DFT results

1. MnTa$_4$ [I4/m]: PBEsol+DMFT largest long-lived d-shell local moment in the paramagnetic state 0.116 μ_B, largest instantaneous d-shell magnetic moment 1.835 μ_B, quasiparticle mass enhancement 1.050
2. L12 Ir$_3$Nb (311) surface, 7.0 Å film: DFT-HSE06 calculated band-gap energy 0.00 eV
3. Sb$_2$SnTi$_6$ (10$\bar{1}$0) surface [P$\bar{6}$2m], 12.4 Å film: DFT-r2SCAN vacuum work function 3.85 eV
4. Cd3Hg2STe4 [P1], (010) surface, 6.7 Å film: DFT-HSE06 EA 3.73 eV